Computed values

Task: estimate the r²SCAN result for ZnIn2GeN4 [I-42m].
Answer: formation energy per atom -0.17 eV/atom

Task: estimate the r²SCAN result for NaPO3NH3 [P63].
Answer: formation energy per atom -1.53 eV/atom

Q: What does r²SCAN give for Ca2In2O5 [Pnma]?
A: The formation energy per atom is -2.41 eV/atom.

Task: estimate the r²SCAN result for Zn7P10 [Fdd2].
Answer: formation energy per atom -0.24 eV/atom

Task: estimate the r²SCAN result for Na2ZnGeO4 [Pc].
Answer: formation energy per atom -1.89 eV/atom

Q: What does r²SCAN give for CaZn7O8 [P3m1]?
A: The formation energy per atom is -1.79 eV/atom.

Task: estimate the r²SCAN result for Ba2Cu2O3 [C2/m].
Answer: formation energy per atom -1.83 eV/atom

Task: estimate the r2SCAN+U result for SrMgNiF6 [P-31c].
Answer: formation energy per atom -3.45 eV/atom

Q: What does r2SCAN+rVV10 give for Rb2PdTe2 [Immm]?
A: The formation energy per atom is -0.94 eV/atom.

Q: What does r²SCAN give for ZnTaO3 [P-1]?
A: The formation energy per atom is -2.39 eV/atom.

Task: estimate the r²SCAN result for BaZnO2 [Cmcm].
Answer: formation energy per atom -2.26 eV/atom

Task: estimate the r²SCAN result for Sc7BCl12 [R3].
Answer: formation energy per atom -2.14 eV/atom

Q: What does r2SCAN+U give for NiU3O10 [P-1]?
A: The formation energy per atom is -2.90 eV/atom.

Q: What does r²SCAN give for huntite-type TmAl3(BO3)4?
A: The formation energy per atom is -3.09 eV/atom.

Q: What does r²SCAN give for InAlF6 [R-3]?
A: The formation energy per atom is -3.34 eV/atom.

Task: estimate the r2SCAN+rVV10 result for HgSnS [P21/m].
Answer: formation energy per atom -0.26 eV/atom

Q: What does r2SCAN+U give for olivine NiPO4?
A: The formation energy per atom is -1.77 eV/atom.

Q: What does r²SCAN give for BaVTeO6 [P-31c]?
A: The formation energy per atom is -2.23 eV/atom.

Q: What does r²SCAN give for Rh3Bi2S2 [C2/m]?
A: The formation energy per atom is -0.42 eV/atom.

Q: What does r²SCAN give for CuIn2AsS2 [I-4m2]?
A: The formation energy per atom is -0.52 eV/atom.

Task: estimate the r²SCAN result for Ca2Bi2O5 [P-1].
Answer: formation energy per atom -2.17 eV/atom

Task: estimate the r²SCAN result for cobaltite (CoAsS).
Answer: formation energy per atom -0.47 eV/atom

Q: What does r²SCAN give for Ta3O6N [Cm]?
A: The formation energy per atom is -2.81 eV/atom.

Task: estimate the r2SCAN+U result for ZrMoO4 [I41/amd].
Answer: formation energy per atom -2.90 eV/atom

Task: estimate the r2SCAN+U result for Sr3MnTiO7 [I4mm].
Answer: formation energy per atom -3.03 eV/atom

Task: estimate the r2SCAN+rVV10 result for Mg3HgTe4 [P-43m].
Answer: formation energy per atom -0.80 eV/atom

Task: estimate the r²SCAN result for Na3Sc(BO3)2 [P21/c].
Answer: formation energy per atom -2.68 eV/atom

Task: estimate the r2SCAN+rVV10 result for BaLaCuSe2S [Cmcm].
Answer: formation energy per atom -1.92 eV/atom

Q: What does r²SCAN give for Mg2ZrO4 [C2/m]?
A: The formation energy per atom is -3.21 eV/atom.

Task: estimate the r²SCAN result for RbGe3NbO9 [P-6c2].
Answer: formation energy per atom -2.15 eV/atom

Experimentally, SrBr2 (P4/n) has a formation enthalpy of -715.9 kJ/mol, or -2.473 eV/atom (298 K).
Task: estimate the r2SCAN+rVV10 result for SrBr2 [Pnma].
Answer: formation energy per atom -2.41 eV/atom

Task: estimate the r2SCAN+U result for BaAgNiF6 [C2].
Answer: formation energy per atom -2.57 eV/atom